{"formula": "Te2 Y1", "sg": "Immm", "xc": "r2SCAN+rVV10", "distance between nearest tellurium atoms [Å]": 2.99, "closest Y–Te contact distance [Å]": 3.04}